{"compound": "Ba2MgAsP", "space_group": "Cmc21, #36", "method": "r2SCAN+rVV10", "B_0 [GPa]": 40}
{"compound": "Sc6IrO12", "space_group": "R-3, #148", "method": "r2SCAN, quasi-harmonic to first order", "r²SCAN orientation-averaged coefficient of linear thermal expansion at 300 K [10⁻⁶/K]": 7.0, "mean linear CTE (300–1000 K, r2SCAN) [10⁻⁶/K]": 8.4, "mode-averaged Grüneisen parameter at 300 K calculated with the r²SCAN functional": 1.31, "thermal pressure coefficient αK_T at 300 K calculated with r²SCAN [MPa/K]": 3.63}
{"compound": "Cs2WSe2S2", "space_group": "Pnma, #62", "method": "r2SCAN", "E_form [eV per atom]": -1.14}
{"compound": "ZnCoAl4O8", "space_group": "F-43m, #216", "method": "Boltzmann equation in r2SCAN+U", "remark": "without scattering by spins", "lattice thermal conductivity anisotropy κ_max/κ_min at 300 K (r2SCAN+U, BTE)": 1.00, "lattice thermal conductivity along the least conductive direction at 300 K (BTE, r2SCAN+U) [W/m·K]": 28.99, "r2SCAN+U direction-averaged lattice thermal conductivity κ_L at 300 K [W/m·K]": 29.0}
{"compound": "CuZnAuSiTe4", "space_group": "I-4, #82", "system": "temperature: 600, bands: hse06, carriers: holes, doping: 19", "method": "r2SCAN's bands fitted to HSE06's (with spin-orbit coupling)", "HSE06+SOC band gap of the bands used [eV]": 0.92}
{"compound": "Mg2PbAs2", "space_group": "P-3m1, #164", "system": "temperature: 300", "method": "r2SCAN+rVV10", "lattice thermal conductivity along the most conductive direction at 300 K (BTE, r2SCAN) [W/m·K]": 1.31, "isotope-pure κ_ph at T = 300 K, averaged over directions (BTE, r2SCAN) [W/m·K]": 1.26, "four-phonon contribution to the total scattering rate of heat-carrying phonons at 300 K (BTE, r2SCAN) [%]": 19.0, "mean free path above which phonons carry half of the heat at 300 K (Boltzmann transport, r²SCAN) [nm]": 18.6, "κ_lat along the a axis at 300 K from the phonon Boltzmann equation in r2SCAN [W/m·K]": 1.31, "lattice contribution to the thermal conductivity along b at 300 K (Boltzmann transport, r2SCAN meta-GGA) [W/m·K]": 1.31}
{"compound": "Ni7Pd", "space_group": "P4/mmm, #123", "method": "r2SCAN", "maximum local magnetic moment [μ_B]": 0.85, "saturation magnetization [T]": 0.73, "absolute value of the spin polarization at E_F [%]": 77, "magnetic energy difference ΔE = E_other − E_FM (lowest-energy other order) [meV per magnetic atom]": 82}
{"compound": "AgZnPS4", "space_group": "I-4, #82", "method": "at 0 K, r2SCAN+rVV10", "maximum r_ij^S [pm/V]": 5.19, "n³r^S in the optimum orientation [pm/V]": 66.8, "maximum clamped EO figure of merit n³r/ε_r (ε_r in the field direction) [pm/V]": 7.72}